DFT results

* diamond cubic Si, Fe interstitial defect, charge 0, spin 1, about Td symmetry, nucleus: Si with 4 Si at 2.36 Å, 6.09 Å from the atom with the most spin, mean of 24 alike: PBEsol on HSE06 geometries (remark: the isotropic part lacks core polarization) isotropic ²⁹Si hyperfine parameter A_iso 0.35 MHz, ²⁹Si anisotropic hyperfine parameter b (with A∥ = a + 2b) -0.27 MHz